Computed values

compound	space group	system	functional	remark	result
clean Si(100)-p(2×2) surface with asymmetric dimers	-	F atom (bonded to S; one of 4 alike) of intact adsorbed SF4, coverage 0.85 per nm²	PBEsol ΔSCF on r2SCAN+rVV10 geometries	not checked against measurements; at best metastable, as a reacted form is lower	F 1s BE relative to that of F bound to S in SF4 vapor (1.66 Å from the adjacent heavy atom) -3.14 eV
(101) surface of α-cristobalite SiO2 bearing 2.4 trimethylsiloxy and 2.4 OH groups per square nanometer	-	F atom (bonded to Si of the surface) of reacted NF3 (split into CH3F2N (with CH3 from the slab, with no bond to the surface) and F (on Si)), coverage 0.61 per nm²	r2SCAN ΔSCF on r2SCAN+rVV10 geometries	not checked against measurements; one of several forms of this termination; other products may be lower	F 1s XPS chemical shift referenced to the F atom bonded to N in the free NF3 molecule -3.78 eV; initial-state contribution to the F 1s core-level shift relative to F bonded to N in gas-phase NF3 -3.17 eV; screening term in ΔEB(F 1s) relative to N-bound F in NF3(g) -0.61 eV
amorphous Al2O3 bearing 7.2 OH groups per square nanometer	-	F atom (bonded to Si; F-Si 1.63 Å) of intact adsorbed SiF4, coverage 0.90 per nm²	PBEsol ΔSCF on r2SCAN+rVV10 geometries	not checked against measurements; one small patch, and a learned potential made the glass; the surface is metastable, as it has a lower form; a bond of the surface opens	F 1s XPS chemical shift referenced to the F atom bonded to Si in the free SiF4 molecule -3.33 eV
bare monoclinic ZrO2(-111)	-	F atom (bonded to Zr of the surface) of reacted WF6 (split into F5W (on O and Zr) and F (on Zr)), coverage 0.75 per nm²	PBEsol ΔSCF on r2SCAN+rVV10 geometries	not checked against measurements; other products may be lower	F 1s XPS chemical shift referenced to the F atom bonded to W in the free WF6 molecule -4.73 eV
monoclinic hafnium oxide	P21/c	F_O-N_i complex, charge 0, on the O site with 3 Hf at 2.04 to 2.14 Å, atom: F with 3 Hf at 2.18 to 2.24 Å and 6 O at 2.28 to 2.65 Å, part of the defect	r2SCAN ΔSCF	such values missed their lab check, which had only other elements	F 1s core-level shift with respect to F_O in the +1 charge state -0.78 eV; initial-state contribution to the F 1s core-level shift relative to substitutional F on the O site in charge state +1 -0.73 eV; final-state component of the F 1s CLS (vs. F_O with q = +1) -0.05 eV
gallium nitride (GaN)	-	F_N-H_i complex, charge +1, atom: F with 2 Ga at 1.93 to 1.94 Å, part of the defect	r2SCAN ΔSCF	such values missed their lab check, which had only other elements	F 1s core-level shift with respect to F_N in the +2 charge state -1.15 eV; initial-state contribution to the F 1s core-level shift relative to substitutional F on the N site in charge state +2 -1.57 eV; final-state component of the F 1s CLS (vs. F_N with q = +2) 0.42 eV
pristine RuAl (110) facet	-	F atom (bonded to Al of the surface) of reacted XeF2 (split into Xe (on Ru), F (on Al) and F (on Al and Ru)), coverage 1.00 per nm²	PBEsol ΔSCF on r2SCAN+rVV10 geometries	not checked against measurements; other products may be lower	F 1s CLS vs. Xe-bonded F in gas-phase XeF2 (WF of the adsorbate-free surface added) -2.52 eV
Ru(0001)-(2×2) with 0.25 ML of O in hcp sites	-	F atom (in F3S, which has no bond to the surface; bonded to S; one of 3 alike) of reacted SF6 (split into F3S (with no bond to the surface) and 3 × F (on Ru)), coverage 0.99 per nm²	r2SCAN ΔSCF on r2SCAN+rVV10 geometries	not checked against measurements; other products may be lower; a charge-transfer final state, so the main line may lie higher	F 1s CLS vs. S-bonded F in gas-phase SF6 (WF of the adsorbate-free surface added) -2.61 eV; final-state relaxation contribution to the F 1s chemical shift from fluorine bonded to sulfur in the free SF6 molecule, vacuum-referenced by adding the adsorbate-free surface's work function -2.79 eV
zinc-blende SiGe	-	F_i-O_i complex, an ordered alloy, charge +1, atom: F with 1 Si at 1.67 Å and 1 Ge at 2.11 Å, part of the defect	PBEsol ΔSCF on r2SCAN geometries	such values missed their lab check, which had only other elements; one k-point can split like atoms by about 0.3 eV	F 1s XPS chemical shift vs. interstitial F (q = -1) 2.93 eV
pristine NiAl (110) facet	-	F atom (in F5W; bonded to W, and to Al of the surface; F-W 2.12 Å, F-surface Al 1.83 Å) of reacted WF6 (split into F5W (on Al and Ni) and F (on Al)), coverage 1.08 per nm²	RPBE ΔSCF on r2SCAN+rVV10 geometries	not checked against measurements; other products may be lower	F 1s CLS vs. W-bonded F in gas-phase WF6 (WF of the adsorbate-free surface added) -3.57 eV
pristine MgO (100) facet	-	F atom (bonded to 2 Mg of the surface) of reacted F2 (split into 2 × F (on Mg)), coverage 0.71 per nm²	PBEsol ΔSCF on r2SCAN+rVV10 geometries	not checked against measurements; other products may be lower	BE(F 1s) − BE(F 1s, F bonded to F in F2 gas) -8.86 eV
O-covered Mo(110) (0.50 ML, threefold sites, 2×1)	-	F atom (bonded to 2 Mo of the surface; F-surface Mo 2.08 to 2.20 Å) of reacted NF3 (split into N (on Mo) and 3 × F (on Mo)), coverage 0.89 per nm²	PBEsol ΔSCF on r2SCAN+rVV10 geometries	not checked against measurements; other products may be lower	F 1s CLS vs. N-bonded F in gas-phase NF3 (WF of the adsorbate-free surface added) -6.02 eV
AlN(0001) with 75% NH2 and 25% NH3 on the top-layer Al sites	-	F atom (bonded to B; accepting 2 H bonds from N; one of 3 alike) of intact adsorbed BF3, coverage 1.00 per nm²	PBEsol ΔSCF on r2SCAN+rVV10 geometries	not checked against measurements; the slab has an unscreened polarization field	F 1s XPS chemical shift referenced to the F atom bonded to B in the free BF3 molecule -4.92 eV
Ir(111) slab with a p(2×2) array of O adatoms in threefold fcc positions (¼ monolayer)	-	F atom (in C4F5; bonded to C; F-C 1.30 Å) of reacted hexafluorobutadiene (split into F (on Ir) and C4F5 (on Ir and O)), coverage 0.98 per nm²	r2SCAN ΔSCF on r2SCAN+rVV10 geometries	not checked against measurements; other products may be lower	F 1s core-electron binding energy (CEBE) shift vs. isolated C4F6 (F attached to C, 1.31 Å from the adjacent heavy atom), with the work function of the surface without adsorbate added -2.44 eV; initial-state part of the F 1s shift (relative to F bonded to C in gaseous C4F6, 1.31 Å from its heavy neighbour, after adding the adsorbate-free surface's work function) -0.03 eV; final-state (screening) part of the F 1s shift (relative to F bonded to C in gaseous C4F6, 1.31 Å from its heavy neighbour, after adding the adsorbate-free surface's work function) -2.41 eV
amorphous Si3N4 with 4.3 NH2 and 4.3 NH per nm²	-	F atom (bonded to Si of the surface) of reacted SiF4 (split into F3Si (on N) and F (on Si)), coverage 0.86 per nm²	r2SCAN ΔSCF on r2SCAN+rVV10 geometries	not checked against measurements; one small patch, and a learned potential made the glass; the surface is metastable, as it has a lower form; other products may be lower	F 1s XPS chemical shift referenced to the F atom bonded to Si in the free SiF4 molecule -4.73 eV; initial-state contribution to the F 1s core-level shift relative to F bonded to Si in gas-phase SiF4 -2.50 eV; screening term in ΔEB(F 1s) relative to Si-bound F in SiF4(g) -2.23 eV
hydroxylated anatase TiO2(001), with 4.7 terminal OH per nm²	-	F atom (in F5Mo; bonded to Mo, and to Ti of the surface; F-Mo 1.99 Å, F-surface Ti 2.12 Å) of reacted MoF6 (split into F5MoO (with O from the slab, on Ti) and F (on Ti)), coverage 0.78 per nm²	r2SCAN ΔSCF on r2SCAN+rVV10 geometries	not checked against measurements; the real surface's full reconstruction is left out; other products may be lower	F 1s XPS chemical shift referenced to the F atom bonded to Mo in the free MoF6 molecule -1.55 eV; initial-state contribution to the F 1s core-level shift relative to F bonded to Mo in gas-phase MoF6 -0.59 eV; screening term in ΔEB(F 1s) relative to Mo-bound F in MoF6(g) -0.96 eV